r2SCAN+rVV10 run on S vacancy with 2 F atoms added near the interface between amorphous HfO2 and monolayer MoS2, d = 1.5 Å from interface 1 into ML MoS2 (remark: one site in one model; a nearby site is lower; a lower state of another sort isn't counted; a broken-symmetry spin state; not checked against measurements) finished: binding energy against dissociation into 2 free F atoms (positive = bound), with charge -1 conserved = 9.13 eV, binding energy (positive if bound) relative to 2 free F atoms (Fermi level at the CBM of monolayer MoS2) = 9.13 eV